Simulation summary

Calculations on Zn3V in P63/mmc, #194 with HSEsol (remark: doubtful: it includes the strain energy of another functional's geometry) yield an E − E(Pm-3m) of 4.29 meV per atom.

With LAK, we obtain for AuPd3 in I4/mmm, #139 an E − E(Pm-3m) of 0.21 meV per atom.

Calculations on PdAg3 in I4/mmm with EAM (force field) yield an E − E(Pm-3m) of 2.00 meV per atom.

Calculations on ZnMg3O4 in P4/mmm, #123 with PET-OMat-S (machine-learned potential) yield an E − E(Pm-3m) of 2.47 meV per atom.